Computed values

Task: estimate the PBEsol result for perovskite CaTiO3 with 1 Zn and 2 Nb both substituting for Ti per 8 formula units (lowest-energy configuration found, zero stress, space group P1, pseudocubic axes with a ≤ b ≤ c) (remark: not checked against measurements; the cell is polar, so this may be a frozen ferroelectric's response; includes local shifts around the defects).
Answer: polarization estimated from nominal ionic charges 5.3 μC/cm2

Q: What does r2SCAN+rVV10//rev-vdW-DF2 give for the reaction SiH3CH3* → CH3* + SiH3* on Si-terminated NbSi2(10-12) precovered with 16.9 Nb per nm² (1.53 nm² cell) (remark: the same calculation in rev-vdW-DF2 missed its lab check on clean surfaces' barriers; the surface itself rearranges; the layer rearranges into a lower form than its reference; the layer is metastable; the clean surface was searched harder than the layer; only an estimate, as no saddle converged)?
A: The ΔETS relative to the clean surface (gas-phase reference for both) is -2.53 eV.

Task: estimate the optB86b-vdW on r2SCAN geometries result for the Ge_B defect in TiB2 (P6/mmm, #191) (Δμi ≤ 0 and vacancy E_f ≥ 0 as the only bounds on the rich limits, no limits from other compounds) (remark: not checked against measurements; may not be converged with the cell's size).
Answer: Ge impurity formation energy in the Ti-rich limit, referenced to bulk Ge 2.72 eV and Ge impurity formation energy in the B-rich limit, referenced to bulk Ge 4.37 eV

Task: estimate the r2SCAN ΔSCF on r2SCAN+rVV10 geometries result for a C atom (in C7H9Ru; bonded to H, 2 C and Ru; one of 4 alike) of the adsorbed product of the step Ru(EtCp)2 → Ru(EtCp)* + EtCp* on bare Ir(111) (coverage 0.98 per nm²) (remark: its lab check passed, but had no case like this; the product may have lower forms).
Answer: C 1s BE (vs. EF, one-point calibration to experiment) 284.39 eV